monoclinic SrCu2(SeO3)2Cl2 (P21, monoclinic) was studied in DFT-r2SCAN, where its elastic stiffness constant C11 equals 97.2 GPa, its elastic stiffness constant C12 equals 26.9 GPa, its elastic stiffness constant C13 equals 25.1 GPa, its elastic stiffness constant C22 equals 59.0 GPa, its elastic stiffness constant C23 equals 39.9 GPa and its elastic stiffness constant C33 equals 82.4 GPa.